Simulation summary

With PET-OMat-S (machine-learned potential), we obtain for Cs$_2$NaRhCl$_6$ (space group Fm-3m, no. 225) a minimum optical phonon frequency ω$_{min}$ at the Γ point (imaginary modes negative) of 45.07 1/cm.